Computed values

When the (10-10) facet of hexagonal ScIrSn [P-62m] (6.5 Å thick film) is calculated with PBEsol, the surface energy is 1.7 J/m2.
We ran vdW-DF3-opt2 on BaSr2Ca4 [P3m1] and found that its density of states within about 0.4 eV of the Fermi level is 1.462 states/eV per atom.